compound, system, method, result
NiCp(NO) adsorbed on Ni-terminated δ-Ni2Si(100) (axes b < a < c), -, rev-vdW-DF2, minimum adsorbate–surface Ni–Si distance 2.32 Å; nearest-neighbor distance from adsorbate Ni to surface Ni 2.53 Å; minimum adsorbate–surface C–Ni distance 2.12 Å; minimum adsorbate–surface N–Ni distance 1.83 Å; longest C–C bond in the adsorbed species 1.48 Å; adsorbate Ni–C bond length 2.03 Å
Ni(iPr-amd) adsorbed on Ni/Si-terminated NiSi(111), "iPr-amd: N,N'-diisopropylacetamidinate", rev-vdW-DF2, minimum adsorbate–surface Ni–Si distance 2.22 Å; nearest-neighbor distance from adsorbate Ni to surface Ni 2.52 Å; minimum adsorbate–surface N–Si distance 1.85 Å; longest C–C bond in the adsorbed species 1.53 Å; adsorbate Ni–N bond length 1.93 Å; d_max(C-N) within the adsorbate 1.49 Å
Ni(CH3CH(CH3)NC(CH2)NCH(CH3)CH3) adsorbed on Si-terminated NiSi2(111), -, rev-vdW-DF2, minimum adsorbate–surface Ni–Si distance 2.28 Å; nearest-neighbor distance from adsorbate Ni to surface Ni 2.62 Å; minimum adsorbate–surface C–Si distance 2.04 Å; minimum adsorbate–surface N–Si distance 1.77 Å; longest C–C bond in the adsorbed species 1.53 Å; d_max(C-N) within the adsorbate 1.49 Å